tetragonal Ag$_2$CuPS$_4$ (space group No. 82) | r²SCANh | ΔE$_f$: -0.33 eV/atom